Calculations on triclinic MgSn₂F₁₀·2H₂O (space group P1̄) with r²SCAN+rVV10 yield a magnetic moment of 0.00 μB/atom.
Calculations on Li2Ag8Pb5Mg5S20 (space group I-4) with r2SCAN meta-GGA yield a magnetic moment of 0.00 μB/atom.
Calculations on K2VSbSe2S3 (space group Ama2) with r²SCAN+rVV10 yield a magnetic moment of 0.00 μB/atom.
Calculations on orthorhombic HfZr₂CN₂ (space group Immm) with r2SCAN meta-GGA yield a magnetic moment of 0.00 μB/atom.
With HSE06 hybrid DFT, we obtain for beta-hafnium molybdate (space group C2/c) a magnetic moment of 0.00 μB/atom.
Calculations on trigonal Ta₂Au₂C (space group P3̄m1) with r2SCAN meta-GGA yield a magnetic moment of 0.00 μB/atom.
With r²SCAN+rVV10, we obtain for orthorhombic RbPrF₄ (space group Pnma) (remark: 4f moments left out) a magnetic moment of 0.00 μB/atom.
Calculations on corundum-type dicobalt trioxide with r²SCAN+U yield a magnetic moment of 0.00 μB/atom.
Calculations on rhombohedral TlLa₁₅O₂₄ (space group R3̄) with r2SCAN meta-GGA yield a magnetic moment of 0.00 μB/atom.
With r2SCAN meta-GGA, we obtain for Y2GaIrW2O12 (space group P21) a magnetic moment of 0.00 μB/atom.
With r2SCAN meta-GGA, we obtain for cubic Mo₂₆Au (space group Im3̄m) a magnetic moment of 0.00 μB/atom.
Calculations on orthorhombic YbIrGaGe (space group Pnma) with r2SCAN meta-GGA (remark: the magnetic order is undecided) yield a magnetic moment of 0.00 μB/atom.
With r²SCAN+rVV10, we obtain for tetragonal Li₂PbGeTe₄ (space group I4̄2m) a magnetic moment of 0.00 μB/atom.
With r²SCAN+D4, we obtain for monoclinic PtGeSe₄ (space group P2/m) a magnetic moment of 0.00 μB/atom.
Calculations on orthorhombic FeCoGa₆ (space group Cmmm) with r2SCAN meta-GGA yield a magnetic moment of 0.12 μB/atom.
With r2SCAN meta-GGA, we obtain for cubic LiAgAl₆ (space group Fm3̄m) a magnetic moment of 0.00 μB/atom.